First-principles data

The initial uptake of bis(cyclopentadienyl)ruthenium with no inhibitor on clean Ru(0001) relative to clean a-HfO2 (P_prec = 10 Pa) was studied in transition-state theory on r2SCAN+rVV10 (no better than guessing on published processes) (remark: this method missed its lab check on sticking probabilities; first steps on ideal surfaces, not a film's selectivity; one patch of a glass that a learned potential made; the limits are for a further step that takes 1 s or no time; this approach missed its lab check on selectivity; uptake on Ru(0001) may be too high; uptake on bare HfO2 is rough), where its lower limit of log10 of the uptake rate on Ru(0001) over that on bare HfO2 (150 °C) equals 0.0, its lower limit of log10 of the uptake rate on Ru(0001) over that on bare HfO2 (350 °C) equals 8.8, its upper limit of log10 of the uptake rate on Ru(0001) over that on bare HfO2 (150 °C) equals 11.2 and its upper limit of log10 of the uptake rate on Ru(0001) over that on bare HfO2 (350 °C) equals 11.0.